formula	space group	system	functional	remark	A_iso(⁸⁹Y) [MHz]	Y-89 axial HFCC b (A∥ = a_iso + 2b) [MHz]
cubic Y2O3	Ia-3	Cu on Y's site, charge -1, spin 1/2, on the Y site with 6 O at a mean 2.28 Å, about C1 symmetry, nucleus: Y with 6 O at 2.24 to 2.37 Å, 4.06 Å from the atom with the most spin	DFT-HSE06	hardly checked against measurements for such a metal; the isotropic part lacks core polarization	-1.46	-0.27